{"formula": "clean ruthenium (0001) surface", "case": "tris(acetylacetonato)iridium adsorbed, 1.57 nm² periodic slab model", "xc": "r2SCAN+rVV10", "remark": "crowded by its periodic images; the adsorbed molecule has a nearly broken bond", "shortest distance from the molecule's Ir to the surface's Ru [Å]": 2.57, "shortest distance from the molecule's O to the surface's Ru [Å]": 2.08, "shortest distance from the molecule's C to the surface's Ru [Å]": 2.20, "largest Ir-O bond stretch on adsorption [%]": 108, "q_Bader of the adsorbed molecule [e]": -1.20}